We ran r²SCAN on Hf substituting for Ca in CaAgGe2 [Pnma] (1 in 8) and found that its substitution energy E_sub is 1.88 eV.

We ran DFT-LDA on the (10-11) face of hexagonal magnesium diboride (film thickness 6.3 Å) and found that its theoretical bandgap is 0.00 eV. Experimentally, bulk MgB2 (P6/mmm) has a band gap of 0 eV (a metal, no gap).

When a phosphorus dopant on a sulfur site (P_S) (2-fold site) in GePtS2Se [C2/m] (dopant: P, 5%) is calculated with GGA-PBEsol, the total magnetic moment per cell is 0.992 Bohr magnetons and the largest atomic spin magnetic moment is 0.709 Bohr magnetons.

When a (001) surface slab of Sc3Se (ca. 8 Å thick, outermost scandium exchanged for aluminum) is calculated with mBEEF, the DOS within ~0.2 eV of E_F is 0.643 states/eV per atom.

When HfS2SnTe2 [P3m1] is calculated with HSE06+D3(BJ), the DOS within ~0.4 eV of E_F is 0.186 states/eV per atom.

We ran r²SCAN on Co4CuPt5 [Cm] and found that its formation enthalpy is -0.04 eV per atom.

When Hg substituting for Zn in Cd3ZnSe4 [Pmm2] (1 in 4) is calculated with GGA-PBEsol, the theoretical max. energy gap near E_F is 0.461 eV and the theoretical E_LUMO − E_HOMO is 0.461 eV.

When neutral boron in an interstitial position (B_i) in AuNb7 [P4/mmm] (32-atom simulation cell, Au-rich chemical potentials) is calculated with DFT-LDA (remark: doubtful: it includes the strain energy of another functional's geometry), the E_form is 0.19 eV.